Calculated properties

| Crystal | Space group | Theory | Result |
|---|---|---|---|
| GaPtLa | Pnma | r2SCAN | imaginary part of the interband dielectric function at 0.5 eV 81; imaginary part of the interband dielectric function at 0.75 eV 73; imaginary part of the interband dielectric function at 1 eV 48; imaginary part of the interband dielectric function at 1.25 eV 35; imaginary part of the interband dielectric function at 1.5 eV 19; imaginary part of the interband dielectric function at 2 eV 13 |
| NbSc6O12 | R-3 | r2SCAN | spontaneous magnetization 0.054 T; spin polarization ratio at the Fermi level -92 % |
| SrRhZn3 | P4/nmm | r2SCAN | hyperbolic bandwidth 0.00 eV; mean interband ε″ (800–2500 nm) 17 |
| Ti2PdAu | P4/mmm | r2SCAN | average partial charge on titanium by Bader partitioning 1.26 e; average partial charge on palladium by Bader partitioning -1.06 e; average partial charge on gold by Bader partitioning -1.45 e |
| AmCs6S4 | P63mc | r2SCAN+rVV10 | formation energy from the elements -1.4 eV/atom |
| AuVHf2N | P4/mmm | r2SCAN | imaginary part of the interband dielectric function at 0.5 eV 22; imaginary part of the interband dielectric function at 0.75 eV 24; imaginary part of the interband dielectric function at 1 eV 15; imaginary part of the interband dielectric function at 1.25 eV 17; imaginary part of the interband dielectric function at 1.5 eV 17; imaginary part of the interband dielectric function at 2 eV 20 |
| MnC10O2N8H8 | P-1 | r2SCAN+rVV10 | bulk modulus B0 19 GPa |
| CdSrAsF | P4/nmm | r2SCAN | mn* parallel to the (001) plane 0.19 mₑ; electron effective mass along c 0.37 mₑ |